Simulation summary

Crystal	Space group	Case	Theory	Result
HfZrTi2O8	C222	-	DFT (PBEsol)	maximum distance from Ti to its first-shell neighbors 1.976 Å
PbTiBa2O6	Amm2, #38	uniaxial strain ∥ [100]: -4.5%	DFT (PBEsol)	maximum distance from Ti to its first-shell neighbors 1.868 Å; mean transverse strain ε_trans 2.012 %
VTiO4	Pmmm, #47	-	DFT (PBE)	maximum distance from Ti to its first-shell neighbors 2.010 Å
TiSiS2	Pmm2	-	PBE+D3(BJ)	maximum distance from Ti to its first-shell neighbors 2.517 Å
ordered Hf0.25Ti0.75O2	Cmmm, #65	under biaxial strain of +1.5% in the (100) plane	r2SCAN meta-GGA	maximum distance from Ti to its first-shell neighbors 2.053 Å; (100) out-of-plane strain -0.627 %
ordered Hf0.5Ti1.5N	Pmn2_1, #31	under biaxial strain of -2.4% in the (001) plane	r2SCAN meta-GGA	maximum distance from Ti to its first-shell neighbors 2.117 Å; (001) out-of-plane strain 2.631 %
ordered Zr0.25Ti0.75Si2	C222, #21	under biaxial strain of +1.5% in the (001) plane	DFT (PBE)	maximum distance from Ti to its first-shell neighbors 2.900 Å; (001) out-of-plane strain -0.489 %
CuW2Ti2	Cm, #8	uniaxial strain ∥ [010]: +1%	DFT (PBEsol)	maximum distance from Ti to its first-shell neighbors 3.267 Å; mean transverse strain ε_trans -0.424 %
TiVSi4	F222	at 1.5 GPa	DFT (PBE)	maximum distance from Ti to its first-shell neighbors 2.744 Å; change in cell volume -0.950 %
TiSiO4	Cmmm, #65	under biaxial strain of -1% in the (001) plane	DFT (PBE)	maximum distance from Ti to its first-shell neighbors 1.994 Å; (001) out-of-plane strain 0.596 %
Ti2ZrHfSe8	C222, #21	under biaxial strain of -1.5% in the (010) plane	r2SCAN meta-GGA	maximum distance from Ti to its first-shell neighbors 2.572 Å; (010) out-of-plane strain 1.606 %
Zr2Ti2NbN5	Immm	at 4 GPa	DFT (PBEsol)	maximum distance from Ti to its first-shell neighbors 2.194 Å; change in cell volume -1.347 %
Cr2Ti3N5	C2/m, #12	under biaxial strain of +1.6% in the (010) plane	DFT (PBEsol)	maximum distance from Ti to its first-shell neighbors 2.177 Å; (010) out-of-plane strain -0.652 %
PtTiSi2	P2_1/m, #11	under biaxial strain of +2.25% in the (001) plane	DFT (PBEsol)	maximum distance from Ti to its first-shell neighbors 2.992 Å; (001) out-of-plane strain -2.149 %
TiWO4	Cmmm, #65	uniaxial strain ∥ [010]: +3%	DFT (PBEsol)	maximum distance from Ti to its first-shell neighbors 2.061 Å; mean transverse strain ε_trans -0.480 %
TiGe2O6	C222, #21	under 5 GPa pressure	DFT (PBEsol)	maximum distance from Ti to its first-shell neighbors 1.779 Å; change in cell volume -5.449 %